## wurtzite GaN in P63mc, Zn on Ga's site next to interstitial F, charge -1, spin 1/2, about Cs symmetry, nucleus: Ga with 4 N at 1.94 to 1.96 Å, 1.94 Å from the atom with the most spin, mean of 2 alike
HSE results
remark: the isotropic part lacks core polarization
smallest-magnitude principal value of the ⁶⁹Ga hyperfine tensor: -75.0 MHz
⁶⁹Ga A-tensor eigenvalue of intermediate magnitude: -76.4 MHz
gallium-69 hyperfine parameter along the principal axis of strongest coupling: -81.4 MHz

## α-quartz SiO2, fluorine incorporated on the oxygen sublattice complexed with an oxygen vacancy, M_tot = 0 μ_B at q = +3, M_tot = 1 μ_B at q = +2, metastable state at q = +2
HISS results
remark: one charge is never the lowest (negative U); the pair isn't bound at some charges; an unsure charge correction; one vibration describes it poorly; from an extrapolated curve; such values missed their lab check
dimensionless Huang–Rhys coupling constant S for the defect relaxing in charge state +2 from its charge +3 geometry: 200

## attack of HF2⁻(aq) that breaks the Ti–O bond of Ti(OH)3-OSi(OH)3 (a cluster representing titanium silicate), explicit solvation by 3 further H2O, 1 mol dm⁻³ etchant, mechanism in which the metal first coordinates the new ligand
ωB97M-V/SMD//B3LYP-D4 results
remark: this method missed its lab check; includes the metal's uptake of water; the metal may hold too few waters; forms with a further bridge, which can be much lower, were left out
free energy of intermediate 3 with respect to the isolated reactants at 25 °C (bond not yet cleaved, metal bearing a new group other than water): -42.5 kJ/mol
ΔG(TS4) vs. separated reactants (Ti–O cleavage, 25 °C): -34.6 kJ/mol
Gibbs free energy change from the separated reactants to the product complex at 25 °C: -44.4 kJ/mol

## SiO2 (amorphous) on MoS2 (monolayer), Si atom (bonded to 3 O at 1.59 to 1.60 Å and 1 S at 2.33 Å; 2.6 Å from the defect's centre; 1.4 Å into the amorphous SiO2 from the interface) at an O vacancy (charge +2; 1.8 Å into the amorphous SiO2 from the interface) in a stack
r2SCAN ΔSCF on HSE06+D3(BJ) geometries results
remark: atoms' shifts narrowly missed their lab check; one small model of the interface; includes a wider rearrangement of the stack; the frozen core made Si's shifts 12% too large in test molecules
ΔBE(Si 2p) vs. the interior mean of defect-free amorphous SiO2: 0.53 eV

## tetragonal TiAlN2 in I41/amd, argon trapped by the nitrogen vacancy, Ar adjacent to 3 Al, 3 Ti, 10 N
r²SCAN results
QTAIM atomic charge q(Ar): -0.35 e
Ar Bader volume: 14.0 Å3

## clean Mo(110), band of the antisymmetric C-H stretch of CH3 bonded to O (2 modes per cell) at the reacting site before the step OMe* → H2C=O* + H* (earlier: OMe is adsorbed alone), cell area 1.1 nm²
rev-vdW-DF2 results
⟨d⟩ of the stretching bonds: 1.101 Å

## hydroxylated monoclinic HfO2(-111) surface (2.3 terminal OH/nm², 2.3 bridging OH/nm²), Ga atom (in C4H12GaN2; bonded to 2 N, and to 2 O of the surface) of the adsorbed product of the step O-H* + Ga(NMe2)3 → O-Ga(NMe2)2* + HNMe2, coverage 0.76 × 10¹⁴ cm⁻²
PBEsol ΔSCF on r2SCAN+rVV10 geometries results
remark: its lab check passed, but had no case like this; its calibration, in a metal, may not carry over; the product may have lower forms
Ga 2p3/2 binding energy (referenced to the vacuum level of the adsorbate-free surface, calibrated to one measured line): 1122.09 eV

## IrSi in Pnma, Ru migration by the vacancy mechanism, on Ir's site, paired with a vacancy of Ir, axes b < a < c
RPBE on r2SCAN geometries results
remark: not checked against measurements; an upper bound; activation energies built on it missed their lab check
barrier to migration parallel to the (100) plane: 2.60 eV
upper bound on the migration barrier for three-dimensional diffusion: 2.79 eV
highest transition-state energy among the impurity hops, referenced to the ground-state impurity–vacancy complex: 2.44 eV